DFT results

| crystal | symmetry | case | theory | remark | result |
|---|---|---|---|---|---|
| Ga5N2P3 | Imm2 | (100) surface, 5.4 Å film | PBEsol | - | valence band maximum below the vacuum level 5.22 eV |
| L12 TiIr3 | #221 | substitutional lutetium on the titanium site, 1/8 substitution | vdW-DF2 | doubtful: it includes the strain energy of another functional's geometry | substitution energy 0.60 eV |
| IrCo9 | P-6m2 | Pd substituting for Co (site 1 of 5), 11.1% Pd | optB88-vdW | - | density of states N(E) averaged over approximately EF ± 0.4 eV 1.103 states/eV per atom; degree of spin polarisation around EF -30.95 %; total magnetization of the cell 12.87 Bohr magnetons; largest single-site spin moment (m_max) 1.691 Bohr magnetons |
| rhombohedral Al5PAsSb3 | #160 | (11-20) surface plane, thickness t = 4.2 Å | HSE06 | - | calculated band gap 2.34 eV |
| orthorhombic Ba2VN3 | #63 | substitutional sulfur on the nitrogen site (6-fold site), 1/18 substitution | TASK | - | calculated widest band gap in the vicinity of the Fermi level 0.949 eV; calculated gap between the highest occupied and lowest unoccupied levels 0.113 eV |
| Pd6Al5 | Immm | (001) surface, 19.3 Å film | HSE06 | doubtful: it includes the strain energy of another functional's geometry | surface energy σ 1.37 J/m² |
| monoclinic Rh3Cu | #12 | neutral oxygen at an interstitial site, 32-atom supercell, Cu-rich conditions | r2SCAN | - | defect formation enthalpy ΔHf 0.87 eV |
| trigonal Mg2Zn4SSe5 | #156 | neutral zinc antisite on the magnesium site (site 1 of 2), supercell of 48 atoms | PBEsol | - | calculated widest band gap in the vicinity of the Fermi level 1.461 eV; calculated gap between the highest occupied and lowest unoccupied levels 1.461 eV |
| tetragonal Hg2SiS4 | #121 | (101) surface plane, thickness t = 10.1 Å | HSE06 | - | calculated band gap 2.71 eV |
| FeCo2 | P-3m1 | (11-20) surface, 7.9 Å film | BEEF-vdW | - | density of states N(E) averaged over approximately EF ± 0.2 eV 1.050 states/eV per atom; degree of spin polarisation around EF -73.15 %; largest single-site spin moment (m_max) 2.860 Bohr magnetons |
| tetragonal CaRuSn | #129 | (100) surface plane, thickness t = 13.5 Å | BLYP | - | electron work function 3.28 eV |
| hexagonal Co2Pd | #189 | neutral cobalt vacancy defect (next to 6 Co and 6 Pd), supercell of 36 atoms | r2SCAN | - | average outward displacement of the defect's nearest neighbors -0.023 Å; largest displacement of a host atom 0.037 Å |
| orthorhombic Ir6CoGa5 | #71 | neutral iridium vacancy defect (8-fold site), supercell of 24 atoms | r2SCAN | - | density of states N(E) averaged over approximately EF ± 0.4 eV 0.307 states/eV per atom; degree of spin polarisation around EF -13.38 %; total magnetization of the cell 4.75 Bohr magnetons; largest single-site spin moment (m_max) 2.048 Bohr magnetons |
| AgCoCl3 | - | 2D sheet | PBEsol | - | calculated widest band gap in the vicinity of the Fermi level 0.218 eV; calculated gap between the highest occupied and lowest unoccupied levels 0.218 eV |
| rhombohedral BiInMn2O6 | #146 | substitutional iron on the manganese site (site 1 of 2), 1/8 substitution | r2SCAN | - | cell parameter a 5.411 Å; c 13.93 Å; average distance from the impurity site to the 6 nearest atoms 2.028 Å; atomic volume change ΔΩ/Ω0 0.207 % |
| orthorhombic CsBr3 | #62 | (010) surface plane, thickness t = 16.4 Å | TASK | - | calculated band gap 2.71 eV |
| tetragonal Ba2HfS2Se2 | #139 | (100) surface plane, thickness t = 12.3 Å | r²SCAN+rVV10 | - | valence band maximum below the vacuum level 4.56 eV |
| BaPbHfZrO6 | Cm | - | PBEsol | - | mean atomic volume 14.3 Å³/atom |
| tetragonal ThRh2B2C | #139 | (100) surface plane, thickness t = 3.8 Å | MS-B86bl | - | electron work function 3.99 eV |
| rhombohedral Li4BaAs2 | #166 | (10-11) surface plane, thickness t = 11.4 Å | HISS | - | valence band maximum below the vacuum level 3.54 eV |
| tetragonal Ti2SiSb3 | #115 | substitutional bismuth on the antimony site (9-fold site), 1/12 substitution | LDA | - | density of states N(E) averaged over approximately EF ± 0.4 eV 0.415 states/eV per atom |
| orthorhombic BaSr3Ir2O8 | #38 | - | SevenNet-l3i5 (machine-learned potential) | - | mean atomic volume 14.7 Å³/atom |
| monoclinic Mn2CoNi | #12 | - | MEAM (force field) | - | isotropic aggregate VS 2.680 km/s; Debye characteristic temperature from elastic data 396.0 K |
| hexagonal Ba4Rh2AuZn | #187 | - | PBEsol+DMFT | - | calculated band gap 0.00 eV |